Calculated properties

At the rev-vdW-DF2 level, the reaction Ru(tmm)(CO)3* → Ru(CH2C(CH)CH2)(CO)3* + H* on Ru(0001) precovered with 7.5 H per nm² (1.59 nm² cell, tmm: trimethylenemethane) shows a dTS(C-H), breaking bond of 1.58 Å, a modulus of the imaginary harmonic frequency of the transition structure on a rigid slab of 801 cm⁻¹, a net Bader charge of the adsorbate at the transition state of -0.84 e and a ZPE(TS) − ZPE(reactant state) of -0.14 eV.